When the reaction P=O + H2O → P(OH)-OH of one molecule with one P=O bond in phosphosilicate glass with one P to eight Si (modelled as Si32P4O74) (at one 1.46 Å bond picked as typical, with the attacked P bonded to 4 O, and the double bond's O to 1 P) is calculated with PBE0-D3(BJ) on r2SCAN+rVV10 geometries (remark: the glass is a bond-switching model), the theoretical gamma-point energy gap of the simulation cell before exposure to the molecule is 7.32 eV, the theoretical Eg(Γ) of the cell in the reactant complex is 7.25 eV, the theoretical E_LUMO − E_HOMO at Γ for the TS cell is 7.14 eV and the theoretical Γ–Γ gap of the periodic cell in the product configuration is 7.35 eV.

We ran r2SCAN-D4//ωB97X-D3(BJ) on the dipolar dissociation (DD) channel e⁻ + MoO2Cl2(OH2) → O⁻ + [MoOCl2(OH2)]⁺ + e⁻ (gas phase) (remark: not checked against measurements) and found that its Eth (thermochemical, 0 K) is 12.25 eV.

When an isolated F⁰–Tl⁰ atom pair (lowest electronic state found, classical scattering by the repulsive part of the potential, by centre-of-mass energy) is calculated with scalar-relativistic Hartree-Fock (remark: not checked against measurements), the transport cross section at 100 eV is 3.51 Å², the transport cross section at 300 eV is 2.11 Å², the transport cross section at 1000 eV is 1.08 Å² and the transport cross section at 3000 eV is 0.528 Å².

When a Zn atom (with a share of the trapped electrons; neighbours O at 1.89 and 1.94 Å; nearest metal Ga at 2.54 Å; 1.62 Å from the defect) at an O vacancy (charge 0; the missing O was bonded to 2 Ga and 1 Zn; nearest metals Zn at 1.6 Å, Ga at 1.8 Å, Ga at 1.8 Å, Zn at 3.2 Å and In at 3.4 Å) in amorphous InGaZnO4 generated with a cooling rate of 270 K/ps is calculated with HSE06 ΔSCF on r2SCAN geometries (remark: not checked against measurements; a learned potential made the glass), the Zn 2p core-level shift (CLS) from the mean Zn binding energy in the pristine film is 0.94 eV.

When the gas-phase reaction SrCp2 + HF → SrCpF + CpH is calculated with ωB97M(2)//PBE0-D3(BJ) (remark: not checked against measurements), the reaction enthalpy change, ΔH_rxn (298 K) is 5.4 kJ mol⁻¹.

We ran rev-vdW-DF2 on clean RuAl(110) with adsorbed SiH2I2 (coverage 1.00 per nm², intact) (remark: the same calculation in r2SCAN+rVV10 missed its lab check; at best metastable, as a reacted form is lower in r2SCAN+rVV10) and found that its ΔE_ads (negative means binding) is -1.55 eV.

When the reaction Pt(cod)* → Pt(cyclo[CH2CH2CHCHCH2CHCHCH])* + H* on Si-terminated PtSi(011) (axes b < a < c) (cod: 1,5-cyclooctadiene) is calculated with rev-vdW-DF2 (remark: this method puts whole depositions too far uphill), the ΔE of reaction with adsorbates at infinite separation is -0.63 eV.

When gaseous HfCp(OH)3⁻ (doublet, anion of: (cyclopentadienyl)trihydroxohafnium) is calculated with ωB97X-D3(BJ) (remark: the ion is at best metastable), the Hirshfeld charge of the hafnium atom is 0.43 e, the Hirshfeld charge of the cyclopentadienyl ligand is -0.40 e, the lowest charge on any coordinated OH group from Hirshfeld population analysis is -0.35 e, the highest net Hirshfeld charge of any hydroxido ligand is -0.33 e, the Hirshfeld spin population on the Hf atom is 0.77 and the sum of Hirshfeld atomic spin populations over the Cp ligand is 0.16.

We ran scalar-relativistic CCSD(T) on an isolated S⁰–Sb⁰ atom pair (lowest electronic state found, relative to the separate atoms) (remark: not checked against measurements) and found that its potential energy of interaction with the atoms 0.4 Å apart is 2772.6 eV, its potential energy of interaction with the atoms 0.45 Å apart is 2009.4 eV, its potential energy of interaction with the atoms 0.5 Å apart is 1499.7 eV, its potential energy of interaction with the atoms 0.6 Å apart is 891.0 eV, its potential energy of interaction with the atoms 0.7 Å apart is 534.2 eV and its potential energy of interaction with the atoms 0.8 Å apart is 324.9 eV.

We ran r2SCAN with semicore states on an O atom (bonded to 3 In and 1 Ga at 1.94 to 2.42 Å) in amorphous oxide of In and Ga in the atomic ratio 2:1 (defect-free, quenched sample 2) (remark: such values missed their lab check; a learned potential made the glass) and found that its ¹⁷O quadrupole coupling constant (C_Q) is -1.28 MHz.

When the reaction MoO2Cl2 → MoO2Cl* + Cl* on amorphous TiO2 with 4.1 OH per nm² (1.46 nm² cell, gas at 10 Pa) is calculated with transition-state theory on rev-vdW-DF2//r2SCAN+rVV10 (remark: this method missed its lab check on sticking probabilities; one patch of a glass that a learned potential made; with estimated vibrations), the log10 of the rate constant from the adsorbed state in s⁻¹ at 250 °C is 10.1.

We ran r2SCAN+rVV10 on RuO4 adsorbed on an amorphous SiO2 surface with 2.1 –OTMS and 2.1 OH per nm² (coverage 0.69 per nm², intact) (remark: not checked against measurements; distant slab atoms move, so it may depend on the cell's size; one small patch, and a learned potential made the glass; the surface is metastable, as it has a lower form; at best metastable, as a reacted form is lower in r2SCAN+rVV10) and found that its ΔE_ads (negative means binding) is -0.58 eV.

We ran HSE06 (partly with r2SCAN force constants) + T-matrix and Boltzmann transport on gold in an interstitial position in zinc-blende SiC (charge +1, no free-carrier scattering, 1e20 defects/cm³) (remark: the same calculation in r2SCAN missed its lab check on dopants that give free carriers; the defect's scattering is probably a little low; from a small supercell, whose images affect the defect strongly) and found that its lattice thermal conductivity κL at 300 K with the defect modeled as a massless force-constant perturbation is 276 W/(m K).

We ran RPBE on Ge at the Σ5 (210)[001] symmetric tilt grain boundary in bcc Mo (one solute atom per 0.89 nm²) (remark: only its sign in r2SCAN was checked against measurements) and found that its ΔW_sep per solute atom (Rice-Wang), as-cleaved solute site, negative for embrittlement is -1.17 eV.

We ran RPBE//r2SCAN+rVV10 on the reaction O(surface) + F2(g) → 2 F(surface) + 1/2 O2(g) on originally adsorbate-free amorphous HfO2 following oxygen-to-fluorine exchange (7.5 O removed per nm², 2 F added per O removed) (1.20 nm² cell) (remark: not checked against measurements; a rebuilt layer, which a real surface needn't reach; one patch of a glass that a learned potential made; the slab may be too thin) and found that its mean energy of reaction for building up this coverage from zero is -4.46 eV.

We ran RPBE//rev-vdW-DF2 on Ta(NH)I5 adsorbed on N-terminated ε-TaN(10-11) (remark: the same calculation in rev-vdW-DF2 missed its lab check; a pose with a barely broken bond is lower; some starts fell apart, so it may be short-lived) and found that its formation energy relative to Ta(s), HI(g), NH3(g) and H2(g) is -4.98 eV.

When an ordered alloy with Ga on 1 of 4 Al sites in AlN (space group P63mc) (wurtzite structure, neutral Al3GaN4 cell of symmetry P3m1, Ga fills whole (0001) planes, in tension along [0001], other stresses relaxed) is calculated with HSE06 on r2SCAN geometries (remark: not checked against measurements; earlier instabilities weren't tested), the theoretical tensile strength (estimated at the strain of the r2SCAN stress peak) is 40.6 GPa.

When near-interfacial V_O in an amorphous Al2O3/InGa3Zn2O8 bilayer, both layers amorphous (0.3 Å into the amorphous InGa3Zn2O8 from interface 1, total charge 0, reaction: the O vacancy + H2 → 2 H on its cations) is calculated with RPBE + transition-state theory with a kT/h prefactor (remark: one path at one site in one model; not checked against measurements), the log10(kf/s⁻¹) with zero-point energy correction at 125 °C is -3.2 and the log10(kf/s⁻¹) with zero-point energy correction at 400 °C is 3.6.

We ran ωB97X-D3(BJ) on the formation of WH(BH2O)F4 from WOF4 and BH3 via gas-phase addition and found that its singlet TS entropy with respect to the isolated reactants (step 1 of 2, 298 K, 1 bar) is -130.2 J/(mol K) and its zero-point energy contribution to the transition-state enthalpy relative to the separated reactants (singlet pathway, step 1 of 2) is 11.1 kJ mol⁻¹.

We ran HSE06 on r2SCAN+rVV10 geometries on Si:Hf0.5Zr0.5O2 in the antipolar Pbca phase, 6.25 cation% Si (clamped to the polar phase's (111) plane at 0% biaxial strain, in its own lowest orientation, one quasi-random Hf15Zr15Si2O64 cell) (remark: not checked against measurements) and found that its theoretical energy gap (counting any defect levels) is 5.27 eV.

When the reaction [C2H3O2]* + HfCp(NMe2)3 → NMe2* + [C2H3O2]Hf(C5H5)(NMe2)2* (HfCp(NMe2)3 = (cyclopentadienyl)tris(dimethylamido)hafnium) at a full inhibitor layer of acetic acid (bound by AcOH → C2H3O2* + ½ H2; 7.4 per nm²) on clean W(110) (1.48 nm² cell) is calculated with optB88-vdW//r2SCAN+rVV10 (remark: not checked against measurements; from a constrained structure, not a true saddle), the saddle-point energy relative to the isolated reactants is 7.48 eV and the energy barrier with respect to the adsorbed state is 8.27 eV.

When the entrance-channel complex of the gas-phase WF5 + H → WF4 + HF abstraction (singlet) is calculated with ωB97X-D3(BJ), the S − S(separated reactants) at 298 K and 1 bar is -119.9 J/(mol K), the W···H separation in the additional bonding contact between the reactants is 1.71 Å, the Mayer bond order of the extra tungsten–hydrogen bond connecting the two reactant fragments is 0.95 and the sum of Hirshfeld charges on the atoms of the first reactant is 0.06 e.

When the gas-phase reaction WCl5(CO) → WCl5 + CO is calculated with ωB97M-V//PBE0-D3(BJ) (remark: this method missed its lab check; spin-orbit coupling is treated only roughly), the enthalpy of bond dissociation at 298 K is 30.1 kJ mol⁻¹, the reaction Gibbs free energy at 298 K and 1 bar is -13 kJ mol⁻¹, the reaction Gibbs free energy at 500 K and 1 bar is -43 kJ mol⁻¹ and the reaction Gibbs free energy at 700 K and 1 bar is -72 kJ mol⁻¹.

We ran DFT-r2SCAN on interstitial H at the asymmetric 70° grain boundary (10 -6 -4 1)/(8 -6 -2 -9) in hcp Ru (site ranked 36 of 112 from the most stable by a learned potential, 0.99 solute atoms per nm²) (remark: not checked against measurements) and found that its solute energy relative to that at its most favourable site in bulk Ru (negative values indicate a segregation tendency) is -0.01 eV.

When Ir (space group Fm-3m) (under a constant hydrostatic pressure of 8 GPa, in tension along [100], other stresses relaxed, stress and strain counted from the hydrostatic state) is calculated with DFT-r2SCAN (remark: past the first instability in r2SCAN), the ΔH at tensile strain ε = 12.5% is 290.0 meV per atom, the ΔH at tensile strain ε = 15% is 392.8 meV per atom, the ΔH at tensile strain ε = 17.5% is 501.1 meV per atom, the ΔH at tensile strain ε = 20% is 612.3 meV per atom, the ΔH at tensile strain ε = 22.5% is 724.3 meV per atom and the ΔH at tensile strain ε = 25% is 836.1 meV per atom.

We ran ωB97M-V//ωB97X-D3(BJ) on the gas-phase dissociation Mo(NtBu)2H2⁻ → Mo(NtBu)2H⁻ + H (remark: not checked against measurements; a ground state's spin is unsure) and found that its dissociation energy at 0 K is 3.06 eV.

We ran r2SCAN+rVV10 on polar orthorhombic HfO2 (space group 29) with cation-site Gd at 6.25% and compensating O vacancies on 1.56% of the O sublattice (stress-free, one quasi-random Hf30Gd2O63 cell) and found that its average Bader charge of Gd is 2.20 e, its average Bader charge of Hf is 2.73 e and its average Bader charge of O is -1.37 e.

We ran r2SCAN+rVV10 on one Re atom on free-standing graphene with a six-atom hole (one ring) whose 6 rim atoms each carry one H (where it lands) and found that its Re Bader charge is 0.53 e, its Hirshfeld magnetic moment of Re is 4.59 μ_B, its net magnetic moment (spin) is 5 μ_B and its minimum Re–C distance is 2.29 Å.

We ran ωB97M-V//ωB97X-D3(BJ) on dissociative electron capture by gaseous Pb(OH)4 to form the Pb(OH)3⁻ anion and neutral OH (remark: not checked against measurements) and found that its Eth (thermochemical, 0 K) is -1.19 eV.

When an O atom (bonded to 3 Al at 1.78 to 2.00 Å; 6.4 Å from the defect's centre; 5.0 Å into the amorphous Al2O3 from the interface at the Ga face (0001) of Al0.25Ga0.75N) at an O vacancy (charge +1; spin moment 1 μB; 3.2 Å into the amorphous Al2O3 from the interface at the N face (000-1) of Al0.25Ga0.75N) in a stack of Al2O3/Al0.25Ga0.75N(0001) interface is calculated with DFT-HSE06 (remark: one small model of the interface; the glass has partly ordered), the ground-state intrinsic atomic orbital (IAO) charge on the oxygen atom is -0.90 e.

We ran transition-state theory on CCSD(T)//PBE0-D3(BJ) on the gas-phase reaction SiMe3(OEt) + HF → SiMe2F(OEt) + CH4 (remark: not checked against measurements; the barrier from the reactants' complex may be much higher) and found that its log10(k′/s⁻¹), with k′ the pseudo-first-order rate constant at 100 Pa co-reactant and 200 °C is -13.3, its log10(k′/s⁻¹), with k′ the pseudo-first-order rate constant at 100 Pa co-reactant and 300 °C is -10.6 and its log10(k′/s⁻¹), with k′ the pseudo-first-order rate constant at 100 Pa co-reactant and 400 °C is -8.6.

When (Ca, Hf)-codoped w-GaN with Ca on 12.5% and Hf on 12.5% of cation sites (stress-free, one quasi-random Ga36Ca6Hf6N48 cell) is calculated with r2SCAN+rVV10 (remark: not checked against measurements), the lattice constant a is 3.310 Å and the c-axis lattice constant is 5.247 Å.